Calculated properties

ordered SbSi₀.₇₅Ge₀.₂₅S in I4̄2m was studied in LDA (remark: doubtful: it includes the strain energy of another functional's geometry), where its formation energy equals 0.1 eV per atom.